Simulation summary

Compound & Space group & System & Method & Result \\
\hline
hexagonal boron tribromide (BBr₃) & P6₃/m & at a pressure of 8 GPa & PET-OMat-S+D3(BJ) (machine-learned potential) & c44 9.58 GPa; Voigt-Reuss-Hill Poisson ratio ν_VRH 0.320 \\
rhombohedral ZnAlNSe & R3m & - & MACE-MPA-0 (machine-learned potential) & c44 34.94 GPa; Voigt-Reuss-Hill Poisson ratio ν_VRH 0.329; longitudinal wave velocity of the polycrystalline aggregate 5.601 km/s; polycrystalline transverse sound velocity 2.829 km/s; Debye temperature from elastic constants 377.1 K \\